Calculated properties

HSE06 hybrid DFT predicts that Ba₂HfZrO₆ (P4/mmm) (-2.4% biaxial strain in the (001) plane, other dimensions held) has a calculated bandgap of 4.91 eV. HSE06 hybrid DFT predicts that Zr4AgGa (I422) (-2.4% uniaxial strain along [100], other dimensions held) has a calculated bandgap of 0.00 eV. DFT (PBEsol) gives BaPtAu₄ (Cmmm) a calculated bandgap of 0.00 eV. HISS+SOC gives L12 TaRh₃ (Pm-3m) (-1.2% uniaxial strain along [001]) a calculated bandgap of 0.00 eV. HSE12s gives In₃AlAsSb₃ (P3m1) (on the lattice of Ga3AlAsSb3) a calculated bandgap of 0.39 eV. optB86b-vdW gives AlSiTe₃ (C2/m) a calculated bandgap of 1.02 eV. r²SCAN+SOC predicts that Zr₂RuSi₂ (Immm) (-1% uniaxial strain along [001]) has a calculated bandgap of 0.00 eV. HSE06 hybrid DFT gives MgLaNi₂Ga₂ (C2/m) a calculated bandgap of 0.00 eV.